| compound | case | method | result |
|---|---|---|---|
| Ti(CH3)2Cp adsorbed on Al-terminated Al3Ti(110) | - | rev-vdW-DF2 | d<sub>min</sub>(Ti–Al), adsorbate Ti to surface Al 2.88 Å; shortest bond between an Ti atom of the adsorbate and an Ti atom of the surface 2.95 Å; d<sub>min</sub>(C–Al), adsorbate C to surface Al 2.07 Å; length of the longest Ti-C bond within the adsorbed species 2.52 Å; longest carbon-carbon bond length in the adsorbate 1.43 Å |
| Ti(cyclo[CCHCHCHCH])(N(CH3)2)3 adsorbed on Al-terminated γ-TiAl(110) | - | rev-vdW-DF2 | d<sub>min</sub>(Ti–Al), adsorbate Ti to surface Al 2.88 Å; d<sub>min</sub>(N–Al), adsorbate N to surface Al 2.00 Å; d<sub>min</sub>(C–Al), adsorbate C to surface Al 2.13 Å; length of the longest Ti-N bond within the adsorbed species 2.19 Å; length of the longest C-N bond within the adsorbed species 1.48 Å; internal Ti-C bond length of the adsorbate 2.10 Å |
| Ti(NMe2)4 adsorbed on bare RuAl(110) | coverage 1.00 per nm², intact | r2SCAN+rVV10 | d<sub>min</sub>(Ti_ads-Al_surf) 3.01 Å; d<sub>min</sub>(N_ads-Ru_surf) 2.18 Å; d<sub>min</sub>(H_ads-Ru_surf) 1.98 Å; largest Δr(Ti–N) upon adsorption 0.152 Å; largest Δr(C–H) upon adsorption 0.043 Å; largest Δr(C–N) upon adsorption 0.027 Å |